{"formula": "BaCu2S2", "sg": "Pnma", "xc": "r²SCAN", "mean Bader basin volume (Ba) [Å³]": 23.9, "mean Bader basin volume (Cu) [Å³]": 13.4, "mean Bader basin volume (S) [Å³]": 22.8}
{"formula": "tetragonal Cu9ZnAl2", "sg": "P4/mmm", "xc": "r²SCAN", "permittivity at 633 nm (ε1)": -12, "permittivity at 633 nm (ε2)": 2.8}
{"formula": "triclinic Fe2HfSnO6", "sg": "P1", "xc": "r²SCAN+U", "mean Bader charge (Fe) [e]": 1.45, "mean Bader charge (Hf) [e]": 2.72, "mean Bader charge (Sn) [e]": 2.58, "mean Bader charge (O) [e]": -1.37}
{"formula": "monoclinic Tl2Hg2PtBr8", "sg": "C2/m", "xc": "r²SCAN+rVV10", "theoretical band gap [eV]": 1.84}